| crystal | space group | system | method | remark | result | experiment |
|---|---|---|---|---|---|---|
| Cu | - | - | PBE | doubtful | density 8.869 g cm⁻³; ⟨dNN⟩ 2.562 angstrom; average Cu-site bond length (12 nearest neighbors) 2.562 angstrom | density 8.93 g/cm³ (fcc) |
| CdC₆ | P6/mmm | at a pressure of 6 GPa | PET-OMat-S (machine-learned potential) | - | volume 13.5 Å³/atom | - |